Calculated properties

rev-vdW-DF2 run on CO on an otherwise clean Nb(110) surface, coverage 0.81 per nm², intact finished: closest bonding distance of adsorbate C to surface Nb = 2.04 Å